SrPtPdO6 (space group P312), (11-20) surface, 5.2 Å film by HSE06 -> computed minimum direct band gap 1.752 eV
Li1 Na1 Se2 Zn1 (space group #12), (010) surface, t_film = 6.1 Å by HSE06 -> computed minimum direct band gap 2.072 eV
F6 Pd1 Zn1 (space group #148), (11-20) surface, t_film = 10.0 Å by WC -> computed minimum direct band gap 0.722 eV
Co1 Ge1 Te1 (space group #61) by r²SCAN -> computed minimum direct band gap 0.337 eV; vs lab value: band gap = 0.6 eV (orthorhombic, approximate)
MgZnS2 (space group P3m1), (11-20) surface, 5.8 Å film by HSE06 -> computed minimum direct band gap 4.097 eV
Al1 In1 S2 (space group #12), (110) surface, t_film = 5.1 Å by HSE06 -> computed minimum direct band gap 3.586 eV
ZnPbF6 (space group R-3), (11-20) surface, 13.1 Å film by vdW-DF2 -> computed minimum direct band gap 2.019 eV
Ba3 P4 Zn2 (space group #12), (010) surface, t_film = 8.6 Å by HSE06 -> computed minimum direct band gap 0.709 eV